First-principles data

1. Mo<sub>2</sub>N(11-20) surface (#166), film thickness 7.3 Å: DFT (PBE) surface energy 2.70 J m⁻²
2. PtAs<sub>2</sub> (#164): DFT (PBE) a-axis lattice constant 3.638 angstrom, c lattice constant 4.972 angstrom, volumetric mass density 10.05 g/cc, mean nearest-neighbour (NN) spacing 2.549 angstrom, shortest nearest-neighbor distance 2.549 angstrom; vs lab value: PtAs2 (sperrylite, Pa-3): density 10.58 g/cm³ (natural crystal)
3. Si<sub>7</sub>CGe<sub>6</sub> (#160), neutral silicon vacancy (site 3 of 7), 42 atoms per supercell: DFT (PBEsol) DOS within ~0.4 eV of E<sub>F</sub> 0.218 states/eV per atom
4. FePt2Ni (Pmm2): TPSS net spin moment 1.07 Bohr magnetons per atom